DFT results

At the DFT (PBEsol) level, Nb3VMo2Si2 [Pmm2] shows a bulk elastic modulus of 222 GPa.